Computed values

GaN (space group P63mc) doped with 1.2×10²¹ cm⁻³ F (2.78% of the N sublattice), neutral dopants in periodic images, cell of undoped host at r2SCAN, Cs, no SOC by HSE06 on r2SCAN geometries (remark: not checked against measurements; another form is close in energy, and other methods may prefer it) → conduction band velocity normalized to the undoped band's at the level one electron per dopant would reach (corrected for the dopant array's band folding) 0.61, conduction-band unfolding weight at the nominal Fermi energy for one electron per impurity 54 %, F-derived fraction of the conduction band (CB) at the nominal Fermi level for one electron per impurity 2.5 %, replaced-atom character of the undoped conduction band at the energy corresponding to a filling of one electron per dopant 1.8 %
BP (F-43m) at a substitutional Si doping level of 6.7×10²⁰ cm⁻³ (B-site dopant fraction x = 1.56%), periodic dopants in charge state q = 0, undoped lattice parameters from r2SCAN, w/o SOC by HSE06 on r2SCAN geometries (remark: not checked against measurements) → doped-to-undoped band velocity ratio at the Fermi surface, corrected for supercell band folding 0.99, retained spectral weight (unfolded band, Fermi surface) 97 %, proportion of the band's wavefunction weight on Si sites at E = EF 2.5 %, pre-doping band weight on the replaced atom at EF 0.6 %